DFT results

GaAs [F-43m], Ge on As's site at the Ga core of the perfect 60° dislocation, Burgers vector 1/2⟨110⟩, line along ⟨110⟩, glide plane (111), core structure: glide set, with a 5/7 ring and a single period, one defect per 16.0 Å of line
functional: r²SCAN
distance between Ge and its closest neighboring atom at the core, charge -1: 2.43 Å
Löwdin charge on Ge at the dislocation core in charge state -1: -0.13 e
distance from the dislocation core center to the most stable site, q = -1: 3.4 Å
excess Voronoi volume of its most stable site in the clean dislocation core, for charge state -1: 15.2 %

SiC [P63mc], Ge on Si's site at the C core of the basal 90° Shockley partial, 4H polytype, Burgers vector 1/3⟨1-100⟩, line along ⟨11-20⟩, glide plane (0001), core structure: glide set, with the double-period reconstruction, one defect per 12.3 Å of line
functional: r²SCAN
d$_{NN}$(Ge), bulk, q = 0: 1.95 Å
q_Löwdin(Ge), bulk, defect charge 0: 0.89 e
defect-induced volume change upon relaxation in the bulk, charge 0: 3.0 Å^3